With r2SCAN, we obtain for hexagonal Hf3Zr3FeSn2 [P-62m] a ρ × λ (worst axis) of 56.5 ×10⁻¹⁶ Ω m².
Calculations on orthorhombic ScRuSn [Cmcm] with r2SCAN yield a main component V_zz of the EFG tensor at Sc of 1.07 ×10²¹ V/m², a η_Q(Sc) of 0.47, an unsigned quadrupole coupling constant (QCC) of Sc of 5.71 MHz, a highest NQR transition frequency for Sc of 1.20 MHz, a main component V_zz of the EFG tensor at Ru of 2.37 ×10²¹ V/m² and a η_Q(Ru) of 0.23.
Calculations on orthorhombic YMoSi [Pnma] with r2SCAN yield an elastic stiffness C44 of 102 GPa, an elastic stiffness C55 of 74.4 GPa and an elastic stiffness C66 of 97.3 GPa.
Calculations on orthorhombic Nb13Pd3 [Amm2] with r2SCAN yield a mean atoms-in-molecules (AIM) basin volume for Nb of 16.9 Å3 and a mean atoms-in-molecules (AIM) basin volume for Pd of 19.9 Å3.
Calculations on Ag2AuSnTe4 [I-42m] with r²SCAN+rVV10 yield a ρ × λ (worst axis) of 31.6 ×10⁻¹⁶ Ω m².
With r2SCAN, we obtain for tetragonal La2Rh2Cd [P4/mbm] a real permittivity ε′ at 633 nm of -2.7 and an optical dielectric constant (imaginary part, 633 nm) of 24.
Calculations on triclinic FrTlS4 [P1] with r²SCAN+rVV10 yield a hole effective mass at 20 degrees from the direction perpendicular to the ab plane of 1.0 m_e, a m_h* at 5° from [110] of 1.2 m_e and a m_h* at 19° from [1−10] of 2.4 m_e.
With r2SCAN, we obtain for cubic Ti6Pt7Ga16 [Fm-3m] a Ga 4p orbital occupancy per atom of 2.3 and a normalized first moment of the occupied Ga 4p projected density of states about E_F of -4.49 eV.